Computed values

PBE0-D3(BJ)//ωB97X-D3(BJ) gives Ag–Br bond cleavage on electron attachment to gas-phase AgBr giving Br⁻ and neutral Ag (remark: not checked against measurements) a 0 K thermochemical limit for the reaction of -0.51 eV.

r²SCAN-D4//ωB97X-D3(BJ) gives H-atom loss on electron ionization of gaseous HO2 (products: O2⁺ + H + 2 e⁻) (parent molecule: hydroperoxyl radical) (remark: not checked against measurements) a 0 K thermochemical limit for the reaction of 14.33 eV.

PBE0-D3(BJ)//ωB97X-D3(BJ) predicts that H-atom loss on electron ionization of gaseous SiH(SiH3)2 (products: Si(SiH3)2⁺ + H + 2 e⁻) (remark: not checked against measurements) has a 0 K thermochemical limit for the reaction of 10.85 eV.

PBE0-D3(BJ)//ωB97X-D3(BJ) gives gas-phase negative ion formation via e⁻ + PS2 → PS⁻ + S (remark: not checked against measurements) a 0 K thermochemical limit for the reaction of 1.70 eV.

r²SCAN-D4//ωB97X-D3(BJ) predicts that the gas-phase dissociative ionization e⁻ + Co(CO)3(NO) → Co(CO)2(NO) + CO⁺ + 2 e⁻ (remark: not checked against measurements) has a 0 K thermochemical limit for the reaction of 15.76 eV.

PBE0-D3(BJ)//ωB97X-D3(BJ) gives gas-phase negative ion formation via e⁻ + GeF3(NH2) → GeF2(NH2)⁻ + F (remark: not checked against measurements) a 0 K thermochemical limit for the reaction of 2.48 eV.

r²SCAN-D4//ωB97X-D3(BJ) gives the gas-phase dissociative ionization e⁻ + SnCl3(OEt) → SnCl2(OEt) + Cl⁺ + 2 e⁻ (remark: not checked against measurements) a 0 K thermochemical limit for the reaction of 16.50 eV.

CCSD(T)//ωB97X-D3(BJ) gives the gas-phase dissociative electron attachment e⁻ + Te(OH)(OiPr) → Te(OH) + OiPr⁻ (remark: not checked against measurements) a 0 K thermochemical limit for the reaction of 0.73 eV.

CCSD(T)//ωB97X-D3(BJ) predicts that the EI fragmentation pathway CaH + e⁻ → Ca⁺ + H + 2e⁻ (gas phase) (remark: not checked against measurements) has a 0 K thermochemical limit for the reaction of 7.76 eV.

PBE0-D3(BJ)//ωB97X-D3(BJ) gives the gas-phase ion-pair formation e⁻ + Ga(MeCp)Me2 → GaMe2⁺ + MeCp⁻ + e⁻ (remark: not checked against measurements) a 0 K thermochemical limit for the reaction of 7.20 eV.

ωB97M-V//ωB97X-D3(BJ) predicts that the gas-phase dissociative electron attachment e⁻ + SiH2(NHtBu) → SiH2⁻ + NHtBu (remark: not checked against measurements) has a 0 K thermochemical limit for the reaction of 2.14 eV.

ωB97M-V//ωB97X-D3(BJ) predicts that the gas-phase dissociative ionization e⁻ + ZnEt(tBu) → Zn(tBu)⁺ + C2H5 + 2 e⁻ (remark: not checked against measurements) has a 0 K thermochemical limit for the reaction of 9.29 eV.